Simulation summary

Ca2PdAg6 (C2/m) was studied in DFT-r2SCAN, where its CIE L* equals 88, its CIELAB a* equals -1, its color parameter b* equals 14 and its colour coordinate C* (CIELAB) equals 14.
Within DFT-r2SCAN, GaNi<sub>15</sub>Cr<sub>4</sub> (P4/mmm) is found to have a maximum ρλ over the transport axes of 27.3 ×10⁻¹⁶ Ω m² and a charge-current spin polarization P<sub>j</sub> of 31 %.
Within DFT-r2SCAN, Al<sub>9</sub>Ir<sub>3</sub>Y<sub>2</sub> (C2/c) is found to have an average Bader volume of Y of 15.3 Å³, an average Bader volume of Ir of 38.7 Å³ and an average Bader volume of Al of 9.5 Å³.
Within r2SCAN+rVV10, Rb2Ni2UTe4 (P-1) is found to have an electron effective mass in a direction tilted 7 degrees from the a axis of 1.0 m0, an effective mass of electrons at an angle of 19° to the crystallographic b axis of 5.0 m0 and a conduction-band effective mass at 18° from the normal to the (001) plane of 15 m0.
PaLiPN (P4/nmm) was studied in DFT-r2SCAN, where its EFG V<sub>zz</sub> (Li) equals -0.06 ×10²¹ V/m², its Li quadrupolar asymmetry parameter η<sub>Q</sub> equals 0.00, its magnitude of the Li quadrupole coupling constant equals 0.058 MHz, its highest nuclear quadrupole resonance frequency of lithium equals 0.029 MHz, its EFG V<sub>zz</sub> (P) equals 0.069 ×10²¹ V/m² and its P quadrupolar asymmetry parameter η<sub>Q</sub> equals 0.00.
Al<sub>3</sub>Au<sub>2</sub>PdHf<sub>3</sub> (P-62m) was studied in DFT-r2SCAN, where its magnitude of the Pd quadrupole coupling constant equals 66.6 MHz, its highest nuclear quadrupole resonance frequency of palladium equals 20.0 MHz, its EFG V<sub>zz</sub> (Al) equals 0.65 ×10²¹ V/m², its Al quadrupolar asymmetry parameter η<sub>Q</sub> equals 0.37, its magnitude of the Al quadrupole coupling constant equals 2.29 MHz and its highest nuclear quadrupole resonance frequency of aluminum equals 0.671 MHz.
Within DFT-r2SCAN, beta-AlK<sub>3</sub>F<sub>6</sub> (I4/m) is found to have an average volume per atom of 15.1 Å³/atom.
Within DFT-r2SCAN, OsMgSrO<sub>6</sub> (P312) is found to have a calculated smallest direct gap including spin–orbit coupling (SOC) of 1.54 eV.
UBa<sub>2</sub>LiTe<sub>5</sub> (Cmc2<sub>1</sub>) was studied in r2SCAN+rVV10, where its valence-band separation E<sub>v1</sub> − E<sub>v2</sub> within the VBM spin channel equals 0.14 eV.
Within DFT-r2SCAN, Zn<sub>2</sub>Pt<sub>2</sub>Mg (P4/mbm) is found to have a magnitude of the Zn quadrupole coupling constant of 10.9 MHz and a highest nuclear quadrupole resonance frequency of zinc of 3.24 MHz.
Within DFT-r2SCAN, Cu<sub>4</sub>SrF<sub>12</sub> (Im-3) is found to have an imaginary dielectric function ε<sub>2</sub> (interband only) at 3 eV of 2.3 and an imaginary dielectric function ε<sub>2</sub> (interband only) at 5 eV of 0.20.
Within r2SCAN+U, SnMnSb<sub>2</sub>O<sub>8</sub> (Cmmm) is found to have a total magnetic moment per atom of 0.00 μ_B/atom.